Simulation summary

* primitive-mixed CuAu copper zinc tin sulfide: mBEEF (remark: doubtful: it includes the strain energy of another functional's geometry) energy relative to the I-4 structure 4.73 meV/atom